Calculated properties

wurtzite gallium nitride (space group P6₃mc), S_N–Va_N complex, charge +1, spin 1/2, about C1 symmetry, nucleus: Ga with 3 N at 1.95 to 1.96 Å and 1 Ga at 2.62 Å, 3.27 Å from the atom with the most spin | r²SCAN on HSE06 geometries (remark: the isotropic part lacks core polarization; in a test radical the isotropic part was over 25% off the all-electron value) | isotropic hyperfine parameter a(⁶⁹Ga): 407 MHz | ⁶⁹Ga anisotropic hyperfine parameter b (A∥ = a + 2b): 27.8 MHz